First-principles data

According to HISS, ZrUCsTe₅ (space group Pmma) (+1.5% [001]/[010] shear strain) has a largest atomic spin magnetic moment of 2.069 Bohr magnetons. At the DFT (PBEsol) level, AlTi₄N₃ MAX phase shows a formation energy of -1.62 eV atom⁻¹. According to vdW-DF-cx, alpha-AuTi₃ has a near-Fermi-level density of states (DOS, window half-width ≈ 0.2 eV) of 1.599 states/eV per atom and a mean Fermi velocity ⟨vF⟩ of 1.888 10⁵ m/s. According to DFT (PBEsol), CsSrCO3F (space group P-6m2) (-3% biaxial strain in the (11-20) plane) has an average in-plane stress (tensile positive) of -3.211 GPa. At the DFT (PBEsol) level, Cd₂Sn₂Se₃Te (space group C2/m) shows a polycrystalline shear modulus in the Voigt-Reuss-Hill approximation of 23.88 GPa, a Young's modulus (Voigt–Reuss–Hill average) of 63.04 GPa, a Hill-averaged Poisson ratio of 0.320, a longitudinal acoustic velocity (polycrystalline average) of 3.656 km s⁻¹, a shear sound speed (polycrystalline) of 1.882 km s⁻¹ and a Debye temperature from elastic wave velocities of 213.3 K. At the r2SCAN meta-GGA level, ordered RuSi₀.₅Ge₀.₅ (space group P2₁) shows a polycrystalline shear modulus in the Voigt-Reuss-Hill approximation of 99.91 GPa, a Young's modulus (Voigt–Reuss–Hill average) of 257.3 GPa, a Hill-averaged Poisson ratio of 0.288, a longitudinal acoustic velocity (polycrystalline average) of 6.037 km s⁻¹ and a shear sound speed (polycrystalline) of 3.295 km s⁻¹. At the HSE06 hybrid DFT level, ordered MgSe₀.₁₂₅Te₀.₈₇₅ (space group Pmm2) shows a volume per atom of 32.7 Å3/atom. According to HISS, AlPdLu (space group Pnma) (+1.5% [001] uniaxial strain) has a calculated energy gap of 0.00 eV.